| crystal | case | method | remark | smallest-magnitude principal value of the ¹³⁹La hyperfine tensor [MHz] | lanthanum-139 principal hyperfine constant A$_2$ (second largest in magnitude) [MHz] | eigenvalue of the ¹³⁹La hyperfine interaction tensor with the largest absolute value [MHz] |
|---|---|---|---|---|---|---|
| hexagonal La$_2$O$_3$ | $\mathrm{F_{O}}$, charge 0, spin 1/2, on the O site with 6 La at a mean 2.73 Å, about C3v symmetry, nucleus: La with 7 O at 2.33 to 2.75 Å, 3.86 Å from the atom with the most spin, mean of 3 alike | HSE06 hybrid DFT | hardly checked against measurements for such a metal; this charge is never the stable one; the defect's images may have set the spin's place; the orbital term is left out, and may be large; the isotropic part lacks core polarization | 14.8 | 15.4 | 16.1 |
| monoclinic HfO$_2$ | $\mathrm{La_{Hf}}$, charge 0, spin 1/2, about C1 symmetry, nucleus: La with 7 O at 2.24 to 2.44 Å, part of the defect, 2.36 Å from the atom with the most spin | HSE06 hybrid DFT | the isotropic part lacks core polarization | 88.1 | 88.7 | 211 |